According to HSE06 on r²SCAN geometries, an O atom (bonded to 1 In, 1 Ga and 1 Zn; 3.32 Å from the defect) at an O vacancy (charge 0; the missing O was bonded to 2 In and 1 Zn; nearest metals Zn at 1.7 Å, In at 1.8 Å, In at 2.3 Å, Ga at 3.2 Å and Ga at 3.2 Å) in amorphous InGaZnO<sub>4</sub> cooled from the melt at 270 K/ps (remark: such values missed their lab check; a learned potential made the glass) has a quadrupole coupling C_Q of ¹⁷O of 4.72 MHz.